DFT results

[HSE06 hybrid DFT] C1 Ti3 in Pnma, no. 62: computed energy band gap = 0.0 eV
[SevenNet-0 (machine-learned potential)] Al4 Pt1 Rh3 in Pmmm, no. 47 (remark: doubtful: it relaxed to a cell whose proportions differ from the given one's by over 8%): formation energy from the elements = -1.1 eV per atom
[HSE06 hybrid DFT] Pt1 Sr2 in R-3m, no. 166: computed energy band gap = 0.0 eV
[r2SCAN meta-GGA] Al4 O12 Ti2 Zr1 in R-3, no. 148 (remark: doubtful): hole effective mass (harmonic mean over directions) = 1.648 mₑ